First-principles data

Calculations on Nb3Rh [Pm-3n] with PET-OMat-S (machine-learned potential) yield a longitudinal sound velocity vl (polycrystalline) of 5.959 km/s, a vt (polycrystal) of 3.195 km/s and a ΘD (elastic) of 410.6 K.
With OFR2, we obtain for orthorhombic K2Pd2CoS4 [Fmmm] (ferromagnetic (100) planes stacked antiferromagnetically) (remark: doubtful: it includes the strain energy of another functional's geometry) an E − E(FM start) of -1.66 meV per Co atom.
Calculations on hexagonal Hf3TaAl2C2 [P-6m2] with hybrid DFT (HSE06) (remark: doubtful: it includes the strain energy of another functional's geometry) yield a relative energy E_rel (reference: P3m1 ordering) of 0.731 meV atom⁻¹.
With HSE03, we obtain for monoclinic Li4Sr4As3P [Pm] (at 1 GPa) a calculated lowest direct bandgap of 1.548 eV.
With r2SCANh, we obtain for monoclinic Cs4CdZnGe2 [C2/m] (+3% biaxial strain in (001), no Poisson relaxation) a calculated VBM–CBM gap of 1.00 eV.
With r2SCAN+D3(BJ), we obtain for hexagonal KAs4N3O6 [P6/mmm] a strong optical absorption onset E_onset at 10 μm⁻¹ of 4.240 eV, a R at 589 nm of 11.32 %, an index of refraction n for 589 nm light of 2.014, a k at 589 nm of 0.000, an index of refraction n for 193 nm light of 2.128 and a k at 193 nm of 0.766.
Calculations on hexagonal NaCaLuH6 [P-6] (+1.6% biaxial strain in (11-20), no Poisson relaxation) with PBEsol+D3(BJ) yield a calculated VBM–CBM gap of 2.89 eV.
Calculations on AgInGa5 [P4/mmm] (+1.2% biaxial strain in the (110) plane) with r2SCAN+SOC yield an electronic DOS in a window of about ±0.2 eV centered on the Fermi energy of 0.353 states/eV per atom and an average in-plane stress (tensile positive) of -0.339 GPa.
Calculations on ZrNi2Sn [P63/mmc] with SevenNet-l3i5 (machine-learned potential) yield a lowest optical phonon frequency at Γ (imaginary shown as negative) of 72.11 cm^-1.
Calculations on monoclinic Mn7Ga2O6 [C2/m] with PET-OMat-S (machine-learned potential) yield a lowest optical phonon frequency at Γ (imaginary shown as negative) of 26.49 cm^-1.
Calculations on V3PtB4 [Pmmm] with LAK yield an electronic DOS in a window of about ±0.2 eV centered on the Fermi energy of 0.735 states/eV per atom.
With DFT (PBEsol), we obtain for cubic Fe8Co4SnGe3 [P-43m] a volume per atom of 11.6 Å^3/atom.